First-principles data

| Compound | Symmetry | Theory | Result |
|---|---|---|---|
| Ti3Ca4Sr4Ge5O24 | P1 | r2SCAN meta-GGA | V/N 11 Å³ per atom |
| Mg3Si4B6F40 | C2 | r2SCAN meta-GGA | crystal density 2.29 g/cm^3; energy above the lowest-energy combination of other phases 6 meV/atom; E_coh 5.13 eV atom⁻¹ |
| TaHf2CaO6 | Immm | r²SCANh | computed Eg^dir 2.05 eV; crystal density 8.82 g/cm^3; energy above the lowest-energy combination of other phases -19 meV/atom |
| TiNi2BiO6 | P2_1 | r²SCAN+U+rVV10 | V/N 12 Å³ per atom |